DFT results

Task: estimate the one-shot HSE06 on r2SCAN+rVV10 orbitals and geometries result for a free-standing (101) slab of tetragonal (P42/nmc) HfO2 with 6 cation layers (indexed using lattice constants 3.6 × 3.6 × 5.2 Å, uncoated, 1 V_O and 1 Hf-site Ba per lateral cell of 45 Å², dopants confined to the second cation plane from the top) (remark: the same calculation in r2SCAN+rVV10 missed its lab check; the doped film is only metastable; includes the doped film's leaving its phase with the dopants in the middle).
Answer: segregation energy from the film's middle (negative if favorable) 0.109 eV per Ba